{"compound": "a-InGaZnO4 (low density, 4.75 g/cc)", "system": "O atom (bonded to 2 In and 1 Ga; 3.36 Å from the defect) at an O vacancy holding one H (charge -1; as H on metal; the missing O was bonded to 2 In and 1 Ga; nearest metals Ga at 1.7 Å, In at 2.6 Å, Ga at 3.2 Å, Zn at 3.3 Å and In at 3.5 Å)", "method": "LAK on r²SCAN geometries", "remark": "such values missed their lab check; a learned potential made the glass; it may ionize in a larger cell; metals trap two of the electrons, and in HSE06 such forms are almost never as stable as charge +1; the sign means little, as η is near 1", "¹⁷O QCC (C_Q) [MHz]": 3.90}